First-principles data

formula  case  theory  Sn-C bond length (central atom to ligand) [Å]  r_min(Sn–N), centre to ligand [Å]  longest Sn-N bond length, centre to ligand [Å]  IAO atomic charge at the Sn center [e]  Q_Bader of the central Sn [e]
gaseous Sn(dmp)2  dmp: 3-dimethylaminopropyl  PBE0-D3(BJ)  2.241  2.609  2.637  0.38  0.85